Calculated properties

As measured, WSe2 (P63/mmc) has a band gap of 1.2 eV (n-type). Within r2SCAN+rVV10, WSe2 [C2/m] is found to have a bandgap calculated with spin–orbit coupling (SOC) of 0.00 eV.
Within DFT-r2SCAN, Nb12PtGa3 [Pmmm] is found to have a bandgap calculated with spin–orbit coupling (SOC) of 0.00 eV.
Within DFT-HSE06, Sr3In2Sn3 [Cmcm] is found to have a bandgap calculated with spin–orbit coupling (SOC) of 0.00 eV.
Within DFT-r2SCAN, U3Co4Ge7 [I4/mmm] is found to have a bandgap calculated with spin–orbit coupling (SOC) of 0.00 eV.
Within DFT-r2SCAN, MgPd5Au2 [I4/mmm] is found to have a bandgap calculated with spin–orbit coupling (SOC) of 0.00 eV.
Within DFT-r2SCAN, Hf4NiSi [I422] is found to have a bandgap calculated with spin–orbit coupling (SOC) of 0.00 eV.
Hf2IrGe2 [C2/m] was studied in DFT-r2SCAN, where its bandgap calculated with spin–orbit coupling (SOC) equals 0.00 eV.
Ba2SnTeS5 [Cmc2_1] was studied in DFT-HSE06, where its bandgap calculated with spin–orbit coupling (SOC) equals 0.00 eV.
Sr2IrPd3Ge4 [P-4m2] was studied in DFT-r2SCAN, where its bandgap calculated with spin–orbit coupling (SOC) equals 0.00 eV.
Within DFT-HSE06, TaNiP8 [P-31c] is found to have a bandgap calculated with spin–orbit coupling (SOC) of 0.00 eV.
Within r2SCAN+rVV10, ZrSb [P6_3/mmc] is found to have a bandgap calculated with spin–orbit coupling (SOC) of 0.00 eV.
Cs2Sn2As2Se [C2/m] was studied in DFT-HSE06, where its bandgap calculated with spin–orbit coupling (SOC) equals 0.00 eV.
Within DFT-r2SCAN, AcRuIrSi2 [I-4m2] is found to have a bandgap calculated with spin–orbit coupling (SOC) of 0.00 eV.
Ba2Pt4BiSb3 [P-4m2] was studied in DFT-HSE06, where its bandgap calculated with spin–orbit coupling (SOC) equals 0.00 eV.
V2NiPt3 [Cmmm] was studied in DFT-r2SCAN, where its bandgap calculated with spin–orbit coupling (SOC) equals 0.00 eV.
Ni2PtSb6 [P-31m] was studied in DFT-r2SCAN, where its bandgap calculated with spin–orbit coupling (SOC) equals 0.00 eV.